Calculated properties

1. silver(I) tricyanomethanide (Ima2), Cu(Ag) defect, 1 of 4 replaced: r2SCAN+D4 theoretical largest eigenvalue gap in the neighborhood of the Fermi level 2.952 eV, theoretical E_gap (HOMO-LUMO) 2.952 eV